First-principles data

| crystal | space group | functional | remark | energy of mixing from TiP2O6F2 and TiAs2O6F2 in the P-3m1 structure [meV/atom] |
|---|---|---|---|---|
| TiAsPO6F2 | P3m1, trigonal | r2SCAN+D3(BJ) | doubtful: the cell and its end members may not have kept one structure | 7.544 |